Calculated properties

the reaction HCHO* → HCO* + H* on Mo(110) precovered with 1.7 PhEt per nm² (1.75 nm² cell, PhEt: ethylbenzene) was studied in rev-vdW-DF2 (remark: this method missed its lab check on clean surfaces' barriers; the search may have missed a lower arrangement of the layer; any barrier to entering the layer is left out), where its energy of the transition state relative to the gas-phase reactant equals -1.98 eV.
Within PBEsol on r2SCAN geometries, RhSi (Pnma) is found to have a formation energy of -0.88 eV per atom. As measured, RhSi (P213) has a formation enthalpy of -122.17 kJ/mol.
the breaking of the In-O bond in a cluster model of In₂O₃, InF₂(H₂O)-OIn(OH)₂(H₂O), on reaction with H₃PO₄ in the aqueous phase (plus 3 explicit H2O, etchant conc. 1 M, route beginning with attachment of the incoming group to the metal) was studied in PBE0-D3(BJ)/SMD//B3LYP-D4 (remark: this method missed its lab check; the change with temperature is unreliable; the metal has fewer neighbors than in many solids, so may react far more easily than its film; the metal may hold too few waters; ωB97M-V's barriers on metals are below measured ones; forms with a further bridge, which can be much lower, were left out), where its log10 of the Eyring rate per bond in s⁻¹ (80 °C, 1 mol/L of etchant) equals 8.2 and its log10 of the Eyring rate per bond in s⁻¹ (160 °C, 1 mol/L of etchant) equals 8.9.
An In atom (bonded to 4 O; to 5 O without the defect; 2.91 Å from the defect) at an O vacancy holding one H (charge +1; as H on metal; the missing O was bonded to 1 In, 1 Ga and 1 Zn; nearest metals Zn at 2.0 Å, Ga at 2.0 Å, In at 2.9 Å, Ga at 3.1 Å and Ga at 3.2 Å) in amorphous In-Ga-Zn oxide (In:Ga:Zn = 1:2:1) was studied in HSE06 on r2SCAN geometries (remark: such values missed their lab check, which had only other elements; a learned potential made the glass; the sign means little, as η is near 1), where its quadrupole coupling C_Q of ¹¹⁵In equals 195 MHz.
Within harmonic transition-state theory on optB88-vdW//rev-vdW-DF2, CH₃NH* → CH₃N* + H* on the Mo/Si-terminated (110) surface of tetragonal MoSi₂ (remark: the same calculation in rev-vdW-DF2 missed its lab check on barriers) is found to have a log10 of the forward rate constant in s⁻¹ (200 °C) of 3.9, a log10 of the forward rate constant in s⁻¹ (300 °C) of 5.6, a log10 of the forward rate constant in s⁻¹ (400 °C) of 6.8 and a log10 of the backward rate constant in s⁻¹ (300 °C, per site at unit coverages) of -0.6.
(CH₃)₂NNH₂* dissociation to CH₃N(CH₂)NH₂* + H* on CH₂CHCHCH₂/Ru(0001) with 2.0 CH₂CHCHCH₂ species/nm² (A = 1.02 nm²) was studied in optB88-vdW//rev-vdW-DF2 (remark: the same calculation in rev-vdW-DF2 missed its lab check on clean surfaces' barriers), where its activation barrier from the adsorbed reactant equals 0.70 eV and its energy of the transition state less that on the clean surface, both relative to the gas equals 0.54 eV.
Migration of the Fe interstitial in SiTi (#62) (lattice constants b < c < a) was studied in r²SCAN, where its Bader charge of Fe (at the transition state) equals -1.10 e, its magnetic moment of Fe (at the transition state) equals 0 μB, its relaxation volume (at the transition state) equals 15.4 Å³, its shortest Fe-Ti distance (at the transition state) equals 1.97 Å and its shortest Fe-Si distance (at the transition state) equals 2.16 Å.
Within binary-encounter-Bethe (BEB) theory on Hartree-Fock orbitals with an ωB97M-V threshold, gaseous GaF3(OMe2) (name: (dimethyl ether)trifluorogallium) (remark: this method missed its lab check) is found to have a peak total electron-impact ionization cross section of 11.5 Å².
Within r2SCAN on r2SCAN+rVV10 geometries, the reaction Ga-O + H2O → Ga-OH + H-O of one molecule with one Ga-O bond in amorphous InGaZnO4 (at one 1.84 Å bond picked as typical, with the attacked Ga bonded to 4 O, and the leaving O to 2 Ga and 1 Zn at angles of 118° and 122° to the bond) (remark: not checked against measurements; a learned potential made the glass; other bonds change too; the search is unsure in glasses with a metal; includes a lasting rearrangement of the glass) is found to have an energy of the molecule beside the bond before it reacts (relative to the free gas and the empty glass) of 1.42 eV.
B on Ga's site next to Cu on Ga's site in zinc-blende GaAs (F-43m) (charge -1, Cs symmetry) was studied in HSE06 at r2SCAN's lattice, where its mean distance from B to 4 As neighbours (for the defect's B, 64-site cell, one k-point) equals 2.162 Å.
Within LDA, non-polar orthorhombic (Pbcn) HfO2 with Al on 3.12% of the cation sites and V on 3.12% of the cation sites (stress-free, one quasi-random Hf30AlVO64 cell) (remark: not checked against measurements) is found to have a shortest edge of the pseudocubic cell of 4.861 Å, a middle edge of the pseudocubic cell of 5.109 Å and a longest edge of the pseudocubic cell of 5.607 Å.
Within transition-state theory on r2SCAN+rVV10, one H2 molecule in amorphous GeSe (at one cell's bottleneck, in a ring of 9 Ge and 4 Se atoms, centred 1.87 Å from the nearest atom of the undisturbed glass, closest contact H to Se 2.27 Å) (remark: not checked against measurements; a learned potential made the glass; uncertain by an order of magnitude or more; a real film may be far more permeable) is found to have a log10 of the permeability in mol/(m s Pa) (that cell's, dilute gas, 25 °C) of -26.8, a log10 of the permeability in mol/(m s Pa) (that cell's, dilute gas, 200 °C) of -21.8 and a log10 of the permeability in mol/(m s Pa) (that cell's, dilute gas, 400 °C) of -19.2.
Within HSE06 ΔSCF, a Ga atom (bonded to 4 N at 1.92 to 1.97 Å; 3.7 Å from the defect's centre; 4.1 Å into the Al0.25Ga0.75N from the interface at the N face (000-1) of Al0.25Ga0.75N) at interstitial H (charge -1; 4.8 Å into the Al0.25Ga0.75N from the interface at the N face (000-1) of Al0.25Ga0.75N) in a stack of Al2O3 on Al0.25Ga0.75N(0001) (remark: atoms' shifts narrowly missed their lab check; one small model of the interface; the glass has partly ordered) is found to have a core-level Ga 2p binding-energy shift (relative to the mean line inside the Al0.25Ga0.75N without the defect) of -0.40 eV.
Within ωB97M-V/SMD//B3LYP-D4 with no outer waters, the [Ga(C₃H₂O₄)₃]³⁻ trianion in the aqueous phase (octahedral, singlet, ligand bound by 6 carboxyl O; ligand, in any protonation state: malonate) is found to have a Wiberg bond order from Ga to the ligand's carboxyl O of 0.42.
Within RPBE, C diffusion along the Σ9 (111)/(-1-15)[1-10] asymmetric tilt grain boundary in fcc Cu (remark: the same calculation in r2SCAN missed its lab check; metastable, as the host can rebuild around the defect) is found to have a migration barrier of the interstitial C (along [1-10]) of 0.38 eV and a migration barrier of the interstitial C (along [11-2]) of 1.45 eV.
A Ga atom (with a share of the trapped electrons; neighbours O at 1.87, 1.89 and 1.95 Å; nearest metal Ga at 2.43 Å; 1.6 Å from the defect) at an O vacancy holding one H (charge -1; as H on metal; the missing O was bonded to 3 Ga and 1 Zn; nearest metals Ga at 1.6 Å, Ga at 1.7 Å, Ga at 2.3 Å, Zn at 2.6 Å and Ga at 3.4 Å) in a-GaZnO (Ga:Zn = 5:1) was studied in HSE06 ΔSCF on r2SCAN geometries (remark: not checked against measurements; a learned potential made the glass; metals trap two of the electrons; without the cell's charged background, about 0.2 eV higher per unit of positive charge), where its core-level Ga 2p binding-energy shift (relative to its element's mean in the defect-free film) equals -0.72 eV.
Within r2SCAN with half a core hole, an O atom (neighbours Ga at 1.86 Å (which has 4 O), Ga at 1.87 Å (4 O), Ga at 1.92 Å (4 O); 2.07 Å from the defect) at an O vacancy (charge +2; the missing O was bonded to 3 Ga; nearest metals Ga at 2.1 Å, Ga at 2.2 Å, Ga at 3.0 Å, Ga at 3.1 Å and Ga at 3.3 Å) in Ga₂O₃ in the amorphous phase (broadened by 1 eV, energy scale aligned to the experimental peak of ZnO) (remark: not checked against measurements; a learned potential made the glass) is found to have a peak cross-section of the O K-edge absorption (1st of 3 peaks) of 1.06 Mb, a peak cross-section of the O K-edge absorption (2nd of 3 peaks) of 1.15 Mb and a peak cross-section of the O K-edge absorption (3rd of 3 peaks) of 0.91 Mb.
The band of the umbrella of CH3 bonded to N (2 modes per cell) at the reacting site before the step (O)2Hf(NEtMe)2* + H2O → (O)2Hf(NEtMe)(OH)* + HNEtMe (earlier: Hf(NEtMe)4 binds at O-H and loses NEtMe as HNEtMe, then the grafted group loses NEtMe as HNEtMe to another O-H) on SiO₂ (amorphous, surface OH: 4.1 nm⁻²) (simulation cell of 1.5 nm²) was studied in GGA-PBEsol (remark: such values missed their lab check in r2SCAN+rVV10; one small patch, and a learned potential made the glass), where its harmonic wavenumber (intensity-weighted mean) equals 1373 cm-1.
The band of the rock of CH2 bonded to C and Ru (mixed with the twist of CH2 bonded to C and Ru; rock of CH3 bonded to C; the highest in wavenumber of 3 such; one mode per cell) at the reacting site after the step Ru(dmbd)(CO)3 → Ru(dmbd)(CO)2* + CO (dmbd = 2,3-dimethylbutadiene) on hydroxylated α-Al2O3(0001), with 15.3 bridging OH per nm² (1.4 nm² cell) was studied in GGA-PBEsol (remark: such values missed their lab check in r2SCAN+rVV10; the product may have lower forms), where its harmonic wavenumber equals 1171 cm-1.
Within HSE06-D3(BJ)//r2SCAN+rVV10, the reaction Ge2H6(g) → Ge2H5* + H* (dissociative adsorption) at the two atoms of the upper terrace's last dimer (bare Si and bare Si) on clean Si(001)-2×1 with rebonded SB steps (4.73 nm² cell) (remark: r2SCAN+rVV10 missed its lab check on barriers; the steps were kept buckled, though a level form with spins is lower in some methods) is found to have an activation barrier (from the adsorbed state) of 0.50 eV, a transition-state energy (relative to the separated reactants) of -0.46 eV, a reverse barrier of 2.17 eV and an overall barrier (largest rise from any state to a later one) of 0.50 eV.
The S–Ti complex (S_{N}–Ti_{Al}) in 2H-AlN (charge +1, spin 1/2, about Cs symmetry, nucleus: Al with 4 N at 1.86 to 1.94 Å, 2.76 Å from the atom with the most spin, mean of 2 alike) was studied in PBEsol on HSE06 geometries (remark: the sign means little, as η is near 1), where its quadrupole coupling eQVzz/h of ²⁷Al equals -4.58 MHz.
Within ωB97X-D3(BJ), the reactant complex (RC) of the protolysis Ir(CH₃O)F₅(g) + CH₃OH(g) → Ir(CH₃O)₂F₄(g) + HF(g) (quartet state) is found to have an entropy at 298 K and 1 bar relative to the separated reactants of -153.6 J/(mol K), a total Hirshfeld charge on the first reactant's atoms of -0.39 e and a net spin population on the first reactant's atoms of 2.00.
Within HSE06 on r2SCAN geometries, an In atom (neighbours O at 2.07, 2.13, 2.15, 2.18 and 2.22 Å; nearest metal In at 2.93 Å; 5.6 Å from the defect) at an O vacancy holding one H (charge 0; as H on metal; the missing O was bonded to 3 In; nearest metals In at 1.8 Å, In at 2.3 Å, In at 2.3 Å, Zn at 3.1 Å and In at 3.5 Å) in amorphous In-Zn oxide (In:Zn = 2:1) (remark: not checked against measurements; a learned potential made the glass; it may ionize in a larger cell; this method's Ga and In couplings were 30 to 70% too small in two measured radicals; the isotropic part lacks core polarization; this form is never the stable one in HSE06) is found to have an isotropic ¹¹⁵In hyperfine coupling of 46.1 MHz, a principal ¹¹⁵In hyperfine value (smallest in size) of 44.5 MHz, a principal ¹¹⁵In hyperfine value (middle in size) of 44.8 MHz and a principal ¹¹⁵In hyperfine value (largest in size) of 49.0 MHz.
an O vacancy near the interface of HfO2/SiO2 on Si(001) (model 2) (located 1.1 Å into the amorphous HfO₂ film from interface 3, the second SiO₂/HfO₂ interface, bonded to 2 Hf atoms and 1 Si atoms) was studied in TASK (remark: one site in one model; one charge is only metastable; the same calculation in HSE06 missed its lab check), where its transition level above valence band of Si (+1/0) equals -0.79 eV.